Computed values

Compound; Case; Functional; Remark; Result
HNEt2 adsorbed on hydroxylated monoclinic ZrO2(-111), with 4.5 bridging OH per nm²; adsorbed without dissociation, 0.75/nm²; RPBE-D3//r2SCAN+rVV10; not checked against measurements; electronic adsorption energy ΔE_ads, exothermic negative -1.22 eV
SiH2Cl2 on OH-terminated hexagonal La2O3(0001) with 10.0 OH per square nanometre; adsorbed without dissociation, 0.83/nm²; ωB97M-V//r2SCAN+rVV10; "not checked against measurements; partly dissociated, with a bond stretched by over 18%; one of several forms of this termination; the surface is metastable, as it has a lower form; at best metastable, as a reacted form is lower in r2SCAN+rVV10; a bond of the surface opens"; electronic adsorption energy ΔE_ads, exothermic negative -2.00 eV
HF adsorbed on the β-Si3N4(0001) surface bearing 6.0 Cl and 6.0 NH groups per nm²; adsorbed without dissociation, 0.67/nm²; CCSD(T)-corrected RPA+rSE//r2SCAN+rVV10; "not checked against measurements; at best metastable, as a reacted form is lower in r2SCAN+rVV10"; electronic adsorption energy ΔE_ads, exothermic negative -0.14 eV
SiH2I2 + bare siloxane-terminated α-quartz SiO2(0001) system; adsorbed without dissociation, 0.70/nm²; ωB97M-V//r2SCAN+rVV10; not checked against measurements; electronic adsorption energy ΔE_ads, exothermic negative -0.36 eV
ClF3 adsorbed on Si(100)-(2×1) with one NH2 and one H per dimer, all NH2 on the same side of the row; adsorbed without dissociation, 0.85/nm²; RPBE-D3//r2SCAN+rVV10; "not checked against measurements; at best metastable, as a reacted form is lower in r2SCAN+rVV10"; electronic adsorption energy ΔE_ads, exothermic negative -1.18 eV
MoO2Cl2 on fluorinated anatase-phase TiO2(101) with terminal and bridging F densities of 5.2 and 5.2 nm⁻²; adsorbed without dissociation, 0.86/nm²; HSE06-D3//r2SCAN+rVV10; "not checked against measurements; at best metastable, as a reacted form is lower in r2SCAN+rVV10"; electronic adsorption energy ΔE_ads, exothermic negative -0.58 eV
TiCl4 adsorbed on aminated monoclinic HfO2(001), with 3.8 bridging NH2 and 3.8 bridging OH per nm²; coverage 0.95 per nm², intact; r2SCAN+rVV10; "not checked against measurements; the surface is metastable, as it has a lower form"; electronic adsorption energy ΔE_ads, exothermic negative -1.92 eV
SiCl3CH3 adsorbed on Ir(111); -; optB88-vdW//rev-vdW-DF2; the same calculation in rev-vdW-DF2 missed its lab check; "adsorbate binding energy (negative = attractive) -0.61 eV; formation energy (gas-phase reference states: CH4, SiH4, HCl, H2) -3.07 eV"
H2 adsorbed on an isolated graphene sheet; adsorbed without dissociation, 0.77/nm²; RPBE-D3//r2SCAN+rVV10; -; electronic adsorption energy ΔE_ads, exothermic negative -0.07 eV
hydrogen atom bound to the bare copper(111) surface; adsorbate density 1.14 nm^-2; rev-vdW-DF2; the same calculation in r2SCAN+rVV10 missed its lab check; "electronic adsorption energy ΔE_ads, exothermic negative -2.63 eV; E_ads (vs. ½ H2) -0.20 eV"
B2H6 adsorbed on germanium (100)-(2×1) terminated with one H per dimer atom; adsorbed without dissociation, 0.78/nm²; ωB97M-V//r2SCAN+rVV10; not checked against measurements; electronic adsorption energy ΔE_ads, exothermic negative -0.27 eV
adsorbed SiH2Cl2 on the Ni/Si-terminated (111) surface of NiSi at a cyclopentadienyl precoverage of 1.9 nm⁻²; lateral cell area: 1.54 nm²; RPBE//rev-vdW-DF2; "the same calculation in rev-vdW-DF2 missed its lab check on clean surfaces; an adsorbed state may be short-lived"; adsorbate binding energy (negative = attractive) 0.20 eV
SiH4 adsorbed on hydroxylated α-Al2O3(0001), with 5.1 terminal OH and 5.1 bridging OH per nm²; coverage 0.73 per nm², intact; rev-vdW-DF2//r2SCAN+rVV10; not checked against measurements; electronic adsorption energy ΔE_ads, exothermic negative -0.22 eV
Al(CH3)3 adsorbate on the Al/Ni-terminated NiAl(110) slab with a pre-existing Ni adlayer of 22.4 atoms nm⁻²; lateral cell area: 0.94 nm²; rev-vdW-DF2; "this method missed its lab check on clean surfaces; the surface itself rearranges; the program warned about an electronic state; the layer rearranges into a higher form than its reference, and a lower one may exist; an adsorbed state may be short-lived"; "adsorbate binding energy (negative = attractive) -2.25 eV; adsorption energy difference from the bare surface (positive if weaker) -1.34 eV"
pyridine adsorbed on bare Si0.5Ge0.5(100), with buckled dimers (p(2×2)); adsorbed without dissociation, 0.82/nm²; ωB97M-V//r2SCAN+rVV10; "the same calculation in r2SCAN+rVV10 missed its lab check; one random arrangement of the alloy"; electronic adsorption energy ΔE_ads, exothermic negative -2.02 eV
Mo(110) with adsorbed H2 and no other surface species or termination layer; adsorbed without dissociation, 0.89/nm²; r2SCAN+rVV10; "this method missed its lab check; at best metastable, as a reacted form is lower in r2SCAN+rVV10"; electronic adsorption energy ΔE_ads, exothermic negative -0.50 eV
SiH4 adsorbate on 4H-SiC(000-1) with a complete C–H termination layer; adsorbed without dissociation, 1.02/nm²; RPA+rSE@PBEsol//r2SCAN+rVV10; not checked against measurements; electronic adsorption energy ΔE_ads, exothermic negative -0.15 eV
HCl adsorbed on bare GaAs(110); coverage 0.74 per nm², intact; HSE06-D3//r2SCAN+rVV10; "the same calculation in r2SCAN+rVV10 missed its lab check; at best metastable, as a reacted form is lower in r2SCAN+rVV10"; electronic adsorption energy ΔE_ads, exothermic negative -0.36 eV
CH2 adsorbed on Ru(0001)-(2×2)-O with 0.25 ML O in hcp hollows; adsorbed without dissociation, 0.99/nm²; vdW-DF2; not checked against measurements; electronic adsorption energy ΔE_ads, exothermic negative -3.50 eV
SiCl(CH3)3* on W(110); -; RPBE//rev-vdW-DF2; the same calculation in rev-vdW-DF2 missed its lab check; "adsorbate binding energy (negative = attractive) 0.22 eV; formation energy (gas-phase reference states: CH4, SiH4, HCl, H2) 0.31 eV"
atomic Br adsorbed on Al/Sc-terminated Al3Sc(111) precovered with 12.1 N per nm²; 1.16 nm² cell; optB88-vdW//rev-vdW-DF2; "the same calculation in rev-vdW-DF2 missed its lab check on clean surfaces; the surface itself rearranges; the layer rearranges into a lower form than its reference; an adsorbed state may be short-lived; the layer has a lower arrangement that the search missed; may include a further rebuilding of the surface"; "adsorbate binding energy (negative = attractive) -4.24 eV; adsorption energy difference from the bare surface (positive if weaker) -0.69 eV"
SiMe4 adsorbed on bare amorphous InGaZnO4; adsorbed without dissociation, 0.86/nm²; HSE06-D3//r2SCAN+rVV10; "not checked against measurements; one small patch, and a learned potential made the glass"; electronic adsorption energy ΔE_ads, exothermic negative -0.88 eV
MoO2Cl2 adsorbate on a tetragonal MoSi2(112) slab with Si termination and a pre-existing Mo adlayer of 19.4 atoms nm⁻²; lateral cell area: 1.24 nm²; optB88-vdW//rev-vdW-DF2; "the same calculation in rev-vdW-DF2 missed its lab check on clean surfaces; the surface itself rearranges; an adsorbed state may be short-lived; it may split as it lands"; adsorbate binding energy (negative = attractive) -6.91 eV
SiF3I/TaSi2(10-12) (Si-terminated); -; rev-vdW-DF2; this method missed its lab check; "adsorbate binding energy (negative = attractive) -0.34 eV; formation energy (gas-phase reference states: HF, SiH4, HI, H2) -4.77 eV"
SiCl4* on bixbyite In2O3(111) fluorinated with 3.4 bridging F per nm²; adsorbed without dissociation, 0.56/nm²; RPA@PBEsol//r2SCAN+rVV10; "not checked against measurements; at best metastable, as a reacted form is lower in r2SCAN+rVV10; a bond of the surface opens"; electronic adsorption energy ΔE_ads, exothermic negative -0.72 eV
hexafluorobutadiene adsorbed on fluorinated β-Ga2O3(010), with 2.9 terminal F and 8.7 bridging F per nm²; adsorbed without dissociation, 0.73/nm²; r2SCAN+rVV10; "not checked against measurements; the surface is metastable, as it has a lower form"; electronic adsorption energy ΔE_ads, exothermic negative -1.01 eV
SiH2Cl2 adsorbed on bare rutile-phase SnO2(110); adsorbed without dissociation, 0.78/nm²; rev-vdW-DF2//r2SCAN+rVV10; "not checked against measurements; depends on the slab's thickness; at best metastable, as a reacted form is lower in r2SCAN+rVV10"; electronic adsorption energy ΔE_ads, exothermic negative -0.91 eV
CpH adsorbed on Si-terminated MnP-type RhSi(011) (axes b < a < c); -; optB88-vdW//rev-vdW-DF2; the same calculation in rev-vdW-DF2 missed its lab check; "adsorbate binding energy (negative = attractive) -1.75 eV; formation energy w.r.t. CH4(g) + H2(g) 4.22 eV"
adsorbed ZrCl4 on hydroxylated bixbyite-type Y2O3(111), 3.1 bridging OH/nm²; adsorbed without dissociation, 0.52/nm²; r2SCAN+rVV10; "not checked against measurements; at best metastable, as a reacted form is lower in r2SCAN+rVV10; a bond of the surface opens"; electronic adsorption energy ΔE_ads, exothermic negative -3.56 eV
Rh(111) with adsorbed C2H6 and no other surface species or termination layer; adsorbed without dissociation, 1.01/nm²; vdW-DF2; the same calculation in r2SCAN+rVV10 missed its lab check; electronic adsorption energy ΔE_ads, exothermic negative -0.24 eV
H2O adsorbed on bare TiN(111), ending in Ti; coverage 1.08 per nm², intact; vdW-DF2; "the same calculation in r2SCAN+rVV10 missed its lab check; at best metastable, as a reacted form is lower in r2SCAN+rVV10"; electronic adsorption energy ΔE_ads, exothermic negative -0.69 eV
butanal adsorbed on bare monoclinic WO3(001); adsorbed without dissociation, 0.92/nm²; r2SCAN+rVV10; -; electronic adsorption energy ΔE_ads, exothermic negative -1.42 eV